CuGa2AsS2 (space group I-4m2), (100) surface | the study of adsorption in HSE06 (starting from r²SCAN's structures) | E<sub>ads</sub> of NH<sub>3</sub> (HSE06) -1.55 eV